| Formula | Symmetry | Theory | Remark | Result | experiment |
|---|---|---|---|---|---|
| intermetallic Mg2AuIn | P4/mmm, tetragonal | PET-OMAD-S (machine-learned potential) | - | GH 22.73 GPa; Hill-averaged Young's modulus 61.01 GPa; C11 96.10 GPa; C12 37.79 GPa; C13 57.84 GPa; C33 79.89 GPa | - |
| Al2 F5 H1 | C2, monoclinic | r2SCAN | - | GH 64.16 GPa; Hill-averaged Young's modulus 129.2 GPa; ω_max(Γ) of the simulation cell 1887 cm-1; energy of mixing ΔE_mix (reference states: AlH3 and AlF3, both in space group R-3c) 19.66 meV atom⁻¹; Poisson's ratio νH in the Hill approximation 0.007; longitudinal wave velocity of the polycrystalline aggregate 6.573 km/s | - |
| intermetallic ZrCu2Ga | P6_3/mmc, hexagonal | MACE-MPA-0 (machine-learned potential) | - | GH 53.44 GPa; Hill-averaged Young's modulus 141.1 GPa; C11 199.3 GPa; C12 117.0 GPa; C13 78.20 GPa; C33 230.2 GPa | - |
| O8 Si3 Ti1 | Cmmm, orthorhombic | PET-OMAD-S (machine-learned potential) | - | GH 172.7 GPa; Hill-averaged Young's modulus 426.1 GPa; Poisson's ratio νH in the Hill approximation 0.234; longitudinal wave velocity of the polycrystalline aggregate 10.81 km/s; shear sound speed (polycrystalline) 6.375 km/s; elastic-constant Debye temperature TD 1032 K | - |
| Li5PS | P4/mmm | PET-OMat-S (machine-learned potential) | - | GH 35.47 GPa; Hill-averaged Young's modulus 82.09 GPa; C11 102.0 GPa; C12 -3.25 GPa; C13 26.38 GPa; C33 57.95 GPa | - |
| cadmium silver rhodium hydride CdAgRhH6 | F-43m, cubic | PET-OMAD-S (machine-learned potential) | - | GH 16.58 GPa; Hill-averaged Young's modulus 46.48 GPa; C11 103.1 GPa; C12 66.51 GPa; C44 15.53 GPa; Poisson's ratio νH in the Hill approximation 0.402 | - |
| rubidium scandium mercury bromide RbScHgBr6 | P312, trigonal | MACE-MPA-0 (machine-learned potential) | - | GH 3.77 GPa; Hill-averaged Young's modulus 10.05 GPa; C11 24.60 GPa; C12 13.61 GPa; C13 6.29 GPa; C33 8.06 GPa | - |
| TiMo2 | Cmcm | PET-OMAD-S (machine-learned potential) | - | GH 55.62 GPa; Hill-averaged Young's modulus 152.0 GPa; Poisson's ratio νH in the Hill approximation 0.367; longitudinal wave velocity of the polycrystalline aggregate 5.523 km/s; shear sound speed (polycrystalline) 2.535 km/s; elastic-constant Debye temperature TD 342.3 K | - |
| intermetallic HfTiNi2W2 | Imm2, orthorhombic | PET-OMat-S (machine-learned potential) | - | GH 64.93 GPa; Hill-averaged Young's modulus 174.3 GPa; ω_max(Γ) of the simulation cell 296.2 cm-1; Poisson's ratio νH in the Hill approximation 0.342; longitudinal wave velocity of the polycrystalline aggregate 4.633 km/s; shear sound speed (polycrystalline) 2.269 km/s | - |
| AlN | R3m | r2SCAN | - | GH 134.2 GPa; Hill-averaged Young's modulus 332.6 GPa; energy difference ΔE with respect to the wurtzite phase 15.07 meV atom⁻¹; Poisson's ratio νH in the Hill approximation 0.239; Vickers hardness (empirical model) 20.26 GPa | AlN (P63mc): shear modulus 137 GPa (ceramic, 298 K), Young's modulus 350 GPa (typical value), Poisson's ratio 0.24 (ceramic, substrate material); AlN (hexagonal, P63mc): microindentation hardness 12 GPa |
| Bi1 Ca1 Cd1 K2 Sb1 | I2_12_12_1, orthorhombic | PBEsol | - | GH 12.31 GPa; Hill-averaged Young's modulus 31.04 GPa; ω_max(Γ) of the simulation cell 202.6 cm-1; energy of mixing ΔE_mix (reference states: K2CaCdSb2 and K2CaCdBi2, both in space group P-4m2) 1.189 meV atom⁻¹; Poisson's ratio νH in the Hill approximation 0.261; longitudinal wave velocity of the polycrystalline aggregate 2.904 km/s | - |
| copper indium tin telluride CuInSnTe4 | I-4, tetragonal | MACE-MPA-0 (machine-learned potential) | - | GH 13.30 GPa; Hill-averaged Young's modulus 33.82 GPa; C11 33.24 GPa; C12 17.63 GPa; C13 20.91 GPa; C33 37.70 GPa | - |
| As1 Mg5 P7 | Cm, monoclinic | PET-OMat-S (machine-learned potential) | - | GH 43.53 GPa; Hill-averaged Young's modulus 105.1 GPa; Poisson's ratio νH in the Hill approximation 0.207; longitudinal wave velocity of the polycrystalline aggregate 6.492 km/s; shear sound speed (polycrystalline) 3.944 km/s; elastic-constant Debye temperature TD 487.4 K | - |
| intermetallic EuMn2Bi2 | P-3m1, trigonal | PET-OMat-S (machine-learned potential) | not the ground state | GH 7.78 GPa; Hill-averaged Young's modulus 21.32 GPa; C11 44.14 GPa; C12 17.42 GPa; C13 18.09 GPa; C33 51.25 GPa | - |
| Fe3Ir | Pm-3n | SevenNet-0 (machine-learned potential) | - | GH 31.22 GPa; Hill-averaged Young's modulus 89.67 GPa; C11 338.1 GPa; C12 181.6 GPa; C44 14.99 GPa; Poisson's ratio νH in the Hill approximation 0.436 | - |
| Br1 Cs1 I3 O1 Ta1 | P1, triclinic | SevenNet-l3i5+D3(BJ) (machine-learned potential) | - | GH 8.93 GPa; Hill-averaged Young's modulus 22.58 GPa; Poisson's ratio νH in the Hill approximation 0.264 | - |
| Hg4Zn3Se2Te5 | R3m | PBEsol | - | GH 16.73 GPa; Hill-averaged Young's modulus 44.85 GPa; C11 70.45 GPa; C12 34.26 GPa; C13 32.16 GPa; C33 84.15 GPa | - |
| rubidium gold silicide RbAu3Si | R3m, rhombohedral | LDA | - | GH 17.70 GPa; Hill-averaged Young's modulus 49.34 GPa; C11 131.2 GPa; C12 88.83 GPa; C13 56.11 GPa; C33 78.35 GPa | - |
| Cu1 La2 Li1 O2 Te2 | P-4m2, tetragonal | MACE-MPA-0 (machine-learned potential) | - | GH 31.63 GPa; Hill-averaged Young's modulus 81.66 GPa; C11 126.4 GPa; C12 38.86 GPa; C13 44.23 GPa; C33 85.95 GPa | - |
| copper aluminum ditelluride | I-42d, tetragonal | PET-OMAD-S (machine-learned potential) | - | GH 21.28 GPa; Hill-averaged Young's modulus 56.70 GPa; C11 73.34 GPa; C12 47.11 GPa; C13 47.93 GPa; C33 73.74 GPa | - |
| scandium indium sulfide ScInS2 | R-3m, rhombohedral | PBEsol | - | GH 31.70 GPa; Hill-averaged Young's modulus 79.70 GPa; energy difference ΔE with respect to the R3m phase -7.16 meV atom⁻¹; Poisson's ratio νH in the Hill approximation 0.257; longitudinal wave velocity of the polycrystalline aggregate 4.742 km/s | - |
| Sr2MgCu | P4mm | PET-OMAD-S (machine-learned potential) | - | GH 12.87 GPa; Hill-averaged Young's modulus 32.49 GPa; C11 46.36 GPa; C12 8.55 GPa; C13 13.94 GPa; C33 39.82 GPa | - |
| intermetallic WRh2Al | P4/mmm, tetragonal | PET-OMAD-S (machine-learned potential) | - | GH 129.0 GPa; Hill-averaged Young's modulus 327.9 GPa; C11 433.9 GPa; C12 118.3 GPa; C13 175.4 GPa; C33 338.6 GPa | - |
| intermetallic V6TaMo | P4/mmm, tetragonal | PET-OMAD-S (machine-learned potential) | - | GH 19.98 GPa; Hill-averaged Young's modulus 57.74 GPa; C11 200.9 GPa; C12 184.7 GPa; C13 139.8 GPa; C33 240.1 GPa | - |